Calculated properties

We ran r2SCAN+rVV10 on Au₂O₃SSe₃ (P2₁/c) and found that its formation energy from the elements is -0.51 eV/atom.
We ran r²SCAN on BMnRh (Amm2) (remark: the magnetic order is undecided) and found that its magnetic moment is 0.52 μB per atom.